Within r2SCAN on HSE06 geometries, Li on Al's site next to S on N's site in wurtzite AlN (space group P63mc) (charge +1, spin 1, about Cs symmetry, nucleus: Al with 4 N at 1.88 to 1.90 Å, 4.62 Å from the atom with the most spin, mean of 2 alike) is found to have a quadrupole coupling constant CQ(²⁷Al) of -1.99 MHz and a net spin within the atom's Voronoi cell of 0.003 electrons.
Within PBEsol on HSE06 geometries, the Ca–N complex (Ca_Al–N_O) in sapphire (Al2O3) (charge +1, spin 1/2, about C1 symmetry, nucleus: Al with 6 O at 1.80 to 2.03 Å, 3.47 Å from the atom with the most spin) (remark: this charge is never the stable one) is found to have a quadrupole coupling constant CQ(²⁷Al) of -4.51 MHz and a net spin within the atom's Voronoi cell of 0.003 electrons.
Within DD-PBE0 on HSE06 geometries, the Al–Al complex (Al_B–Al_B) in hexagonal BN (at the measured lattice, charge +1, spin 1/2, about C2 symmetry, nucleus: Al with 4 N at 1.75 to 2.02 Å, part of the defect, 1.8 Å from the atom with the most spin, mean of 2 alike) is found to have a quadrupole coupling constant CQ(²⁷Al) of -12.8 MHz and a net spin within the atom's Voronoi cell of 0.001 electrons.
Within PBEsol on HSE06 geometries, Al on Si's site next to Ti on Hf's site in HfSiO4 (space group I41/amd) (charge +1, spin 1, about C1 symmetry, nucleus: Al with 4 O at 1.69 to 1.80 Å, part of the defect, 1.8 Å from the atom with the most spin) is found to have a quadrupole coupling constant CQ(²⁷Al) of -12.4 MHz and a net spin within the atom's Voronoi cell of -0.006 electrons.